First-principles data

Crystal; System; Functional; Remark; Lower limit of log10 of the uptake rate on H-terminated Ge over that on SiO2 (250 °C); Upper limit of log10 of the uptake rate on H-terminated Ge over that on SiO2 (250 °C)
dimerized Ge(100) (2×1) with one Ge-H bond on every dimer atom vs. a-SiO2 with [OH] = 4.1 nm⁻²; initial uptake of MoOCl4 with no inhibitor, at 10 Pa precursor; transition-state theory on HSE06-D3(BJ)//r2SCAN+rVV10 (no better than guessing on published processes); "r2SCAN+rVV10 missed its lab check on sticking probabilities; first steps on ideal surfaces, not a film's selectivity; one patch of a glass that a learned potential made; the limits are for a further step that takes 1 s or no time; the slab has a lower form; this approach missed its lab check on selectivity; uptake on H-terminated Ge may be too low"; -0.8; 0.3